When As<sub>2</sub>TeSe<sub>2</sub> (C2) is calculated with r2SCAN+D4, the formation enthalpy is -0.05 eV/atom.
We ran r2SCAN on NaAg<sub>4</sub>GaO<sub>4</sub> (C222<sub>1</sub>) and found that its formation enthalpy is -0.89 eV/atom.